| crystal | case | functional | remark | Bader net atomic charge of the reacting W at the saddle point [e] | Bader net atomic charge of the reacting N at the saddle point [e] | Bader net atomic charge of the reacting Hf at the saddle point [e] | Bader net atomic charge of the reacting Cl at the saddle point [e] |
|---|---|---|---|---|---|---|---|
| bare W(110) | reaction [C3H8N]* + HfCl4 → Cl* + [C3H8N]HfCl3* at a full inhibitor layer of trimethylamine (bound by NMe3 → C3H8N* + ½ H2; 3.4 per nm²), 1.48 nm² cell | r²SCAN+rVV10 | includes a rearrangement of the surface | 0.10 | -1.19 | 2.31 | -0.72 |